formula, symmetry, case, method, result
rhombohedral LaAlO3, R-3c, "Mg on Al's site next to N on O's site, charge +4, C1 symmetry", PBEsol at r2SCAN's lattice, average N–O bond length over 2 bonds to the defect N 1.303 Å; average Mg–O bond length over 4 bonds to the defect Mg 1.931 Å
MgO, Fm-3m, "N on O's site, charge +4, Cs symmetry", PBEsol at r2SCAN's lattice, average N–O bond length over 2 bonds to the defect N 1.395 Å